Calculated properties

MgO, point defect Vac_Mg, charge +1, spin 3/2, about C2v symmetry, nucleus: Mg with 6 O at 2.06 to 2.13 Å, 2.12 Å from the atom with the most spin, mean of 2 alike
functional: PBEsol on HSE06 geometries
remark: HSE06, which gave the structure, may spread the hole too far
²⁵Mg NQCC: -0.90 MHz
spin density integrated over the atom's Voronoi cell: -0.006 electrons